{"formula": "monoclinic IrPd2Pt3", "sg": "C2/m", "xc": "DFT-r2SCAN", "n(Ir 5d) per atom summed over filled states": 7.8, "mean energy of the filled iridium 5d states measured from the Fermi level [eV]": -3.41, "n(Pd 4d) per atom summed over filled states": 9.2, "mean energy of the filled palladium 4d states measured from the Fermi level [eV]": -2.80, "n(Pt 5d) per atom summed over filled states": 8.9, "mean energy of the filled platinum 5d states measured from the Fermi level [eV]": -3.56}
{"formula": "KBOF2", "sg": "P21/c", "xc": "DFT-r2SCAN", "n(K 3p) per atom summed over filled states": 6.0, "centroid of the occupied K 3p PDOS (E_VBM = 0) [eV]": -10.73, "n(B 2p) per atom summed over filled states": 0.9, "centroid of the occupied B 2p PDOS (E_VBM = 0) [eV]": -5.22, "n(O 2p) per atom summed over filled states": 5.0, "centroid of the occupied O 2p PDOS (E_VBM = 0) [eV]": -2.18}
{"formula": "BaGeOF4", "sg": "Pbcm", "xc": "DFT-r2SCAN", "n(Ba 5p) per atom summed over filled states": 5.9, "centroid of the occupied Ba 5p PDOS (E_VBM = 0) [eV]": -9.94, "n(Ge 4s) per atom summed over filled states": 0.5, "centroid of the occupied Ge 4s PDOS (E_VBM = 0) [eV]": -7.80, "n(Ge 4p) per atom summed over filled states": 0.8, "centroid of the occupied Ge 4p PDOS (E_VBM = 0) [eV]": -4.96}
{"formula": "cubic Sc2PdGa", "sg": "Fm-3m", "xc": "DFT-r2SCAN", "n(Sc 3d) per atom summed over filled states": 1.8, "mean energy of the filled scandium 3d states measured from the Fermi level [eV]": -2.12, "n(Pd 4d) per atom summed over filled states": 9.2, "mean energy of the filled palladium 4d states measured from the Fermi level [eV]": -3.53, "n(Ga 4s) per atom summed over filled states": 1.3, "mean energy of the filled gallium 4s states measured from the Fermi level [eV]": -6.58}
{"formula": "hexagonal Ba2Cd2As2O", "sg": "P63/mmc", "xc": "r²SCAN+rVV10", "n(Ba 5p) per atom summed over filled states": 5.9, "centroid of the occupied Ba 5p PDOS (E_VBM = 0) [eV]": -12.76, "n(Cd 4d) per atom summed over filled states": 10, "centroid of the occupied Cd 4d PDOS (E_VBM = 0) [eV]": -8.53, "n(As 4s) per atom summed over filled states": 1.8, "centroid of the occupied As 4s PDOS (E_VBM = 0) [eV]": -10.04}
{"formula": "YMnSn2", "sg": "Pbam", "xc": "DFT-r2SCAN", "n(Sn 5p) per atom summed over filled states": 3.0, "mean energy of the filled tin 5p states measured from the Fermi level [eV]": -2.69}
{"formula": "trigonal AuRhTeO6", "sg": "P-31c", "xc": "DFT-r2SCAN", "n(Au 5d) per atom summed over filled states": 9.0, "centroid of the occupied Au 5d PDOS (E_VBM = 0) [eV]": -3.62, "n(Rh 4d) per atom summed over filled states": 7.1, "centroid of the occupied Rh 4d PDOS (E_VBM = 0) [eV]": -2.85, "n(Te 5s) per atom summed over filled states": 0.8, "centroid of the occupied Te 5s PDOS (E_VBM = 0) [eV]": -10.45}
{"formula": "cubic Rb3Hg4F12", "sg": "Im-3", "xc": "DFT-r2SCAN", "n(Rb 4p) per atom summed over filled states": 6.0, "mean energy of the filled rubidium 4p states measured from the Fermi level [eV]": -8.42, "n(Hg 5d) per atom summed over filled states": 9.8, "mean energy of the filled mercury 5d states measured from the Fermi level [eV]": -4.58, "n(F 2p) per atom summed over filled states": 5.7, "mean energy of the filled fluorine 2p states measured from the Fermi level [eV]": -2.77}
{"formula": "tetragonal ScAg2", "sg": "I4/mmm", "xc": "DFT-r2SCAN", "n(Sc 3d) per atom summed over filled states": 1.9, "mean energy of the filled scandium 3d states measured from the Fermi level [eV]": -1.94, "n(Ag 4d) per atom summed over filled states": 9.8, "mean energy of the filled silver 4d states measured from the Fermi level [eV]": -5.25}
{"formula": "rhombohedral Y8Sn3SbTe4", "sg": "R-3m", "xc": "r²SCAN+rVV10", "n(Sb 5s) per atom summed over filled states": 1.5, "mean energy of the filled antimony 5s states measured from the Fermi level [eV]": -9.73, "n(Sb 5p) per atom summed over filled states": 3.9, "mean energy of the filled antimony 5p states measured from the Fermi level [eV]": -2.76, "n(Te 5s) per atom summed over filled states": 1.7, "mean energy of the filled tellurium 5s states measured from the Fermi level [eV]": -12.33}
{"formula": "hexagonal YbHgPb", "sg": "P63/mmc", "xc": "DFT-r2SCAN", "n(Yb 5d) per atom summed over filled states": 1.9, "mean energy of the filled ytterbium 5d states measured from the Fermi level [eV]": -3.63, "n(Yb 4f) per atom summed over filled states": 13.8, "mean energy of the filled ytterbium 4f states measured from the Fermi level [eV]": -0.41, "n(Hg 5d) per atom summed over filled states": 9.9, "mean energy of the filled mercury 5d states measured from the Fermi level [eV]": -7.82}
{"formula": "HfNi5P", "sg": "P4/mmm", "xc": "DFT-r2SCAN", "n(Hf 5d) per atom summed over filled states": 3.2, "mean energy of the filled hafnium 5d states measured from the Fermi level [eV]": -3.47, "n(Ni 3d) per atom summed over filled states": 8.8, "mean energy of the filled nickel 3d states measured from the Fermi level [eV]": -2.51, "n(P 3p) per atom summed over filled states": 3.9, "mean energy of the filled phosphorus 3p states measured from the Fermi level [eV]": -5.83}
{"formula": "tetragonal ordered In0.125Ga0.75Al0.125", "sg": "P4/mmm", "xc": "DFT-r2SCAN", "n(In 5s) per atom summed over filled states": 1.1, "mean energy of the filled indium 5s states measured from the Fermi level [eV]": -4.76, "n(In 5p) per atom summed over filled states": 1.7, "mean energy of the filled indium 5p states measured from the Fermi level [eV]": -4.52, "n(Ga 4s) per atom summed over filled states": 1.2, "mean energy of the filled gallium 4s states measured from the Fermi level [eV]": -5.24}
{"formula": "tetragonal RbCdIn6", "sg": "P4/mmm", "xc": "DFT-r2SCAN", "n(In 5p) per atom summed over filled states": 2.1, "mean energy of the filled indium 5p states measured from the Fermi level [eV]": -2.81}
{"formula": "tetragonal Sc4CoRh3", "sg": "P4/mmm", "xc": "DFT-r2SCAN", "n(Sc 3d) per atom summed over filled states": 1.8, "mean energy of the filled scandium 3d states measured from the Fermi level [eV]": -2.38, "n(Co 3d) per atom summed over filled states": 7.9, "mean energy of the filled cobalt 3d states measured from the Fermi level [eV]": -1.87, "n(Rh 4d) per atom summed over filled states": 8.4, "mean energy of the filled rhodium 4d states measured from the Fermi level [eV]": -2.83}
{"formula": "orthorhombic MgRh5", "sg": "Cmmm", "xc": "DFT-r2SCAN", "n(Rh 4d) per atom summed over filled states": 8.3, "mean energy of the filled rhodium 4d states measured from the Fermi level [eV]": -2.77}